DFT results

clean Ru(0001), reaction Hf(MeCp)2Me2 → C14H19Hf* + H* (by C-H scission; Hf(MeCp)2Me2 = dimethylbis(methylcyclopentadienyl)hafnium) at a full inhibitor layer of (dimethylamino)trimethylsilane (bound by SiMe3(NMe2) → SiC5H14N* + ½ H2; 1.9 per nm²), 1.57 nm² cell by r2SCAN+rVV10 (remark: the inhibitors move aside, over an unknown barrier) => partial charge of the reacting Ru atom at the transition state from Bader analysis 0.07 e, partial charge of the reacting C atom at the transition state from Bader analysis -0.24 e, partial charge of the reacting H atom at the transition state from Bader analysis -0.04 e